Simulation summary

- interstitial H in amorphous In-Ga-Zn oxide (In:Ga:Zn = 5:1:6), 162-atom sample no. 6, Fermi level at the conduction band minimum, against ½H2: HSE06 (relaxed in HSE06) (remark: a learned potential made the glass; not checked against measurements) formation energy at the most stable site (charge +1) -1.01 eV
- a-GaZnO (Ga:Zn = 1:1), Zn atom (bonded to 4 O at 1.94 to 2.06 Å), pristine, quenched model 5: r2SCAN with semicore states (remark: such values missed their lab check; a learned potential made the glass; the sign means little, as η is near 1) quadrupole coupling C_Q of ⁶⁷Zn -20.0 MHz
- reaction Cu(Me-amd)* → Cu(CH3NC(CH3)NCH2)* + H* on Al-terminated θ-CuAl2(001) precovered with 6.2 C2H5 per nm², 1.46 nm² cell, Me-amd: N,N'-dimethylacetamidinate: harmonic transition-state theory on rev-vdW-DF2 (remark: this method missed its lab check on clean surfaces' barriers; the surface itself rearranges; the layer rearranges into a higher form than its reference, and a lower one may exist; the layer has a lower arrangement that the search missed; may be too fast, as any rise to the separated fragments isn't counted) log10 of the forward rate constant in s⁻¹ (200 °C) -1.8, log10 of the forward rate constant in s⁻¹ (300 °C) 0.7, log10 of the forward rate constant in s⁻¹ (400 °C) 2.5
- 4H-SiC in P63mc, F on C's site next to vanadium (V, which isn't a vacancy) on Si's site, 4H polytype, charge +2, spin 1, on the hexagonal site of C and the quasi-cubic site of Si, about C1 symmetry, nucleus: C with 3 Si at 1.85 to 1.86 Å and 1 V at 1.99 Å, 1.99 Å from the atom with the most spin: PBEsol on HSE06 geometries isotropic ¹³C hyperfine coupling a -12.4 MHz, axial ¹³C hyperfine coupling b (A∥ = a + 2b) 0.31 MHz, net spin on the atom (in its Voronoi cell) -0.005 electrons
- clean Co(0001), C atom (bonded to 2 H, C and S) of intact adsorbed BuSH, adsorbate coverage of 1.19 per nm²: r2SCAN+rVV10 (remark: at best metastable, as a reacted form is lower) bond length C-H 1.09 Å, bond length C-C 1.52 Å, bond length C-S 1.85 Å, height above the adsorbate-free surface's top heavy atom 3.2 Å
- TiSi2O6 (amorphous), one Xe atom, min.-energy site, 1 cell, d(center–nearest atom) = 3.15 Å in pristine glass, min. contact d(Xe···O) = 3.36 Å: rev-vdW-DF2 on r2SCAN+rVV10 geometries (remark: not checked against measurements; a learned potential made the glass; bonds of the glass change) solution energy (from the free gas, negative if bound) -0.14 eV
- bixbyite In2O3 in Ia-3, Zn on In's site, on the In site with 6 O neighbours at a mean 2.19 Å, net spin 1 μB at charge 0 and 0 μB at charge -1, in a metastable form at charge 0: DD-r2SCAN (remark: the same atoms are lower as another defect; such values missed their lab check) emission width at 0 K (electron capture at charge 0) 0.54 eV
- MgO (magnesium oxide) in Fm-3m, Zr_Mg, q = +2: r2SCAN + T-matrix (remark: not checked against measurements; the defect's scattering is probably a little low; a charged defect's resonance can depend on the cell's size) lowest resonant phonon-scattering frequency (sharp or broad, from the scattering phase shifts) 5.5 THz
- monoclinic HfO2 in P21/c, Lu on Hf's site next to interstitial F, charge -2, atom: F with 2 Hf at 2.18 to 2.26 Å, 7 O at 2.31 to 2.79 Å and 1 Lu at 2.44 Å, part of the defect: r2SCAN ΔSCF (remark: such values missed their lab check, which had only other elements) core-level F 1s binding-energy shift (relative to F on O's site at charge +1) -2.35 eV, initial-state part of the F 1s shift (relative to F on O's site at charge +1) -2.19 eV, final-state (screening) part of the F 1s shift (relative to F on O's site at charge +1) -0.16 eV
- gaseous Ta(HCOO)(CO)4: ωB97X-D3(BJ) dipole moment 3.16 D
- an O vacancy near the interface of HfSiO4 on Si(001), 7.4 Å into the amorphous HfSiO4 from interface 2, the lower (001) face of Si against HfSiO4, at a site bonded to 1 Hf + 1 Si: TASK (remark: one site in one model; shallow levels aren't counted; a lower structure may be missing) stable charge with the Fermi level at the VBM of Si 2 e, stable charge with the Fermi level at the CBM of Si 0.00 e
- Zn7MgSe8 in F-43m, Re_Mg, ordered phase of the alloy: DD-RSH-CAM (remark: spin-orbit coupling matters here, and is left out; less sure for a partly filled d or f shell) transition level above valence band (+2/+1) 0.82 eV, transition level below conduction band (+2/+1) 2.38 eV, transition level above valence band (+1/0) 1.59 eV, transition level below conduction band (+1/0) 1.61 eV
- (101)-oriented α-cristobalite SiO2 with 2.4 O–TMS and 2.4 OH surface groups per 100 Å², those unreacted O-H bonds that were held in place (3 per cell) around the step O-H* + SiMe3(NMe2) → O-SiMe3* + HNMe2, computational cell 1.6 nm² in area: finite-field PBEsol (remark: not checked against measurements; one of several forms of this termination; the product may have lower forms; each bond is taken as a local mode) summed infrared intensity of their stretches (after the step, field normal to the surface) 12 km/mol
- clean Ru(10-10) surface after uptake of 8.7 Cl atoms/nm², reaction Cl(g) → Cl(surface), periodic surface cell, 0.92 nm² in area: rev-vdW-DF2//r2SCAN+rVV10 (remark: r2SCAN+rVV10 missed its lab check; r2SCAN+rVV10's magnetism here may be an artefact) mean reaction energy (from zero up to this coverage) -3.78 eV
- chlorine transfer to the surface (SiCl4* → SiCl3* + Cl*) on Si-terminated C54-TiSi2(111) with an initial I adatom density of 5.9 nm⁻², slab area 1.36 × 10⁻¹⁴ cm² per cell: harmonic transition-state theory on rev-vdW-DF2 (remark: this method missed its lab check on clean surfaces' barriers; the layer has a lower arrangement that the search missed; the barrier may be too high, as the path starts above the reactants' lowest state; the layer rearranges into a higher form than its reference, and a lower one may exist; DFT didn't follow the whole path; may be too fast, as any rise to the separated fragments isn't counted) log10 of the forward rate constant in s⁻¹ (200 °C) -7.2, log10 of the forward rate constant in s⁻¹ (300 °C) -3.8, log10 of the forward rate constant in s⁻¹ (400 °C) -1.4, log10 of the reaction probability per collision from the gas (300 °C, if the layer doesn't block it) -16.4
- C (carbon) in Fd-3m, N_C, μ_tot(q = +1) = 0 μB, μ_tot(q = 0) = 1 μB: DD-r2SCAN transition level above valence band (+1/0) 3.43 eV, transition level below conduction band (+1/0) 2.16 eV; vs measured: C (diamond, Fd-3m): defect level below the conduction band 1.7 eV (for N, donor), defect level below the conduction band 1.7 eV (for N, donor, deep level)
- Pt (platinum) in Fm-3m, close-packed B-type step (triangular microfacet) on the (111) surface, vicinal model: unreconstructed (221), single-height steps, terrace width = 8.0 Å: RPBE on rescaled PBEsol geometries (remark: such dipoles came out smaller than the few measured ones) step dipole moment per period (positive if it lowers the work function) 0.162 D
- K on Ni's site in amorphous Ni50Ta50, mean over sites: RPBE on r2SCAN geometries (remark: not checked against measurements; a learned potential made the glass; only 2 sites gave a value) substitution energy (against bulk K and bulk Ni) 6.35 eV
- V_O defect in the interface region of Si2N2O on Si(001), 2-coordinated site (all Si) in amorphous Si2N2O, 4.5 Å away from interface 1: r²SCAN (remark: one site in one model; shallow levels aren't counted) stable charge across the gap of Si 0.00 e
- wurtzite GaN in P63mc, F on N's site next to Fe on Ga's site, charge +1, spin 2, about Cs symmetry, nucleus: N with 3 Ga at 1.91 to 1.94 Å and 1 Fe at 1.95 Å, 1.95 Å from the atom with the most spin: r2SCAN on HSE06 geometries (remark: in a test radical the isotropic part was over 25% off the all-electron value) isotropic ¹⁴N hyperfine coupling a 3.51 MHz, axial ¹⁴N hyperfine coupling b (A∥ = a + 2b) 0.63 MHz
- ferroelectric Pca2_1 Hf0.5Zr0.5O2(001) film sandwiched between N-terminated TiN(111) electrodes under short-circuit conditions, 4 cation planes thick, ordered alloy, rock-salt TiN strained to fit the film, abrupt single-domain model, polarization counted from cubic fluorite, polarity named as it started, at the interface that the polarization points toward: r2SCAN+rVV10 (remark: not checked against measurements; the film didn't stay uniform, so its phase and any polarization are only the starting ones; an electrode reconstructed; the film reconstructed here) distance from the film's outermost cations to the electrode's first plane 2.07 Å, buckling of the electrode's first plane 0.13 Å, Bader charge of the nearer half of the electrode -3.83 e/nm², mean Bader charge of the film's outermost O -1.26 e, greatest height of the film's O beyond its outermost cations 0.45 Å
- heavily Sb-doped α-Ga2O3 (R-3c), [Sb] = 6.5×10²⁰ cm⁻³ (1.56% of Ga sites), periodic neutral impurities, r2SCAN lattice of the undoped host, spin-orbit coupling neglected: TASK on r2SCAN geometries (remark: not checked against measurements) dopant scattering potential for electrons (rms matrix element times cell volume, between states 0.59 Å⁻¹ apart and 1.04 eV from the band edge) 120 eV Å³
- ZnMgO2 in Pmc2_1, Be_Mg, ordered phase of the alloy: DD-RSH-CAM zero phonon line (electron capture at charge +1) 4.02 eV, relaxation energy (electron capture at charge +1) 1.62 eV, mean phonon energy (electron capture at charge +1) 46 meV, lower bound on the Huang Rhys factor (electron capture at charge +1) 34.8, classical barrier to nonradiative capture (electron capture at charge +1) 0.90 eV, emission peak if radiative (electron capture at charge +1) 2.41 eV
- monoclinic (P21/c) ZrO2 with Ba on 6.25% of the cation sites and Nb on 12.5% of the cation sites, stress-free, one quasi-random Zr26Nb4Ba2O64 cell: GGA-PBEsol mean static permittivity (at fixed strain) 24.9, lowest principal static permittivity (at fixed strain) 19.2, middle principal static permittivity (at fixed strain) 27.1, highest principal static permittivity (at fixed strain) 28.5
- free-standing 8-cation-layer (11-20) slab of hexagonal P-3m1 La2O3, 4 adsorbed H2O per face per 41 Å² surface unit cell, indices based on a 3.9 × 3.9 × 6.1 Å unit cell: r2SCAN on r2SCAN+rVV10 geometries (remark: the same calculation in r2SCAN+rVV10 missed its lab check) surface energy (mean of both faces, relative to the crystal and free H2O at 0 K) -0.8 J/m2, energy change from the bare film (per H2O taken up, negative if favorable) -1.248 eV
- gaseous Ga(NH2)(NHtBu)2, name: amidobis(tert-butylamido)gallium: binary-encounter-Bethe (BEB) theory on Hartree-Fock orbitals with an ωB97M-V threshold (remark: this method missed its lab check) peak total electron-impact ionization cross section 30.5 Å²
- gas-phase abstraction reaction of Br atoms with SiH2I2 to give SiHI2 and HBr: CCSD(T)//ωB97X-D3(BJ) (remark: the same calculation in ωB97M-V missed its lab check on activation energies; the saddle lies below the separated products; its basis overbinds saddles with such heavy atoms, so the barrier is probably too low) activation enthalpy at 298 K (from separated reactants, doublet path) -6.1 kJ/mol
- clean NiSi(010) (Pnma setting, b the shortest axis), surface Si atom (bonded to 4 Ni and Si, and to Al of the adsorbate; 0.2 Å above the adsorbate-free surface's top heavy atom) beside intact adsorbed AlMeCl2, adsorbate coverage of 0.89 per nm²: r2SCAN ΔSCF on r2SCAN+rVV10 geometries (remark: its lab check passed, but had no case like this; the thin slab distorts; the surface is metastable, as it has a lower form; at best metastable, as a reacted form is lower) core-level Si 2p3/2 binding energy (from the Fermi level, calibrated to one measured line) 98.84 eV, core-level Si 2p3/2 binding-energy shift (relative to the substrate's own line) -0.73 eV, initial-state part of the Si 2p3/2 shift (relative to the substrate's own line) -0.70 eV, final-state (screening) part of the Si 2p3/2 shift (relative to the substrate's own line) -0.03 eV
- Bi/Sc co-doped CaTiO3 perovskite (4 Bi replacing Ca and 4 Sc replacing Ti per 8 f.u.), one SQS, stress-free, space group Cc, pseudocubic axes a ≤ b ≤ c, single domain at 0 K and fixed strain: GGA-PBEsol (remark: the same calculation in r2SCAN+rVV10 missed its lab check; the perovskite cell's tilts and polarity may come from its cation order; the cell is polar, so this may be a frozen ferroelectric's response; r2SCAN+rVV10 overestimates undoped CaTiO3's permittivity) mean static permittivity 44.4, static permittivity along a 41.9, static permittivity along b 41.9, static permittivity along c 49.4
- amorphous InGaZnO4 with a low mass density of 5.53 g cm⁻³, In atom (bonded to 5 O; 3.78 Å from the defect) at interstitial H (charge +1; as a hydroxyl; nearest metals Zn at 2.4 Å, Ga at 2.7 Å, Zn at 2.8 Å, Ga at 2.8 Å and Zn at 2.9 Å): HSE06 on r2SCAN geometries (remark: such values missed their lab check, which had only other elements; a learned potential made the glass) quadrupole coupling C_Q of ¹¹⁵In -197 MHz
- polar orthorhombic (Pca21) Hf0.5Zr0.5O2 with Zn on 3.12% of the cation sites and W on 3.12% of the cation sites, stress-free, one quasi-random Hf15Zr15ZnWO64 cell: HSE06 (remark: not checked against measurements) mean optical permittivity 4.59
- HfZrO4 (HZO) in P2_1, Ce_Hf, ordered phase of the alloy: r2SCAN with HSE06 band edges (remark: not checked against measurements) zero phonon line (hole capture at charge -1) 3.70 eV, relaxation energy (hole capture at charge -1) 0.87 eV, mean phonon energy (hole capture at charge -1) 74 meV, lower bound on the Huang Rhys factor (hole capture at charge -1) 11.8, classical barrier to nonradiative capture (hole capture at charge -1) 2.29 eV, emission width at 300 K (hole capture at charge -1) 0.63 eV